DFT results

Formula & Symmetry & Case & Theory & Result \\
\hline
KBeN & I4/mmm & - & r2SCAN meta-GGA & mean atomic volume 18.7 A^3/atom \\
Sr2C12HF & P-6m2 & - & r2SCAN meta-GGA & enthalpy of formation -0.49 eV/atom \\
MoC & Pm-3m & - & r2SCAN meta-GGA & net magnetization 0.00 μB per atom \\
TiNbAlB6 & P-6m2 & - & r2SCAN meta-GGA & bulk resistivity at room temperature 14.7 μΩ-cm \\
ZnIn4ON4 & Cmc21 & - & Meep, on r²SCAN+rVV10 with the gap of HSE06 & wire-grid extinction ratio (ER) at λ = 193 nm 45.2 dB; 193 nm transmittance as a wire-grid polarizer 28 % \\
ZrTiNb3In & P4mm & - & anisotropic Eliashberg theory in r²SCAN & r2SCAN superconducting critical temperature from the anisotropic Eliashberg equations 10.9 K \\
Mg6GaGe2(30-32) surface & P-62m & - & r2SCAN meta-GGA & E_vac − EF 3.77 eV \\
YZrONS & P-3m1 & temperature: 300 & Boltzmann equation in the hybrid HSE06 & directionally averaged HSE06 κL at 300 K 13.5 W/(m K); lattice thermal conductivity along the least conductive direction at 300 K (BTE, HSE06) 8.02 W/(m K); κph anisotropy ratio (max/min, 300 K, HSE06-BTE) 2.02; HSE06-BTE average phonon linewidth normalized by frequency at 300 K 1.04 %; coherence (tunnelling) conductivity normalised to total κL at 300 K (HSE06 + BTE) 1.37 % \\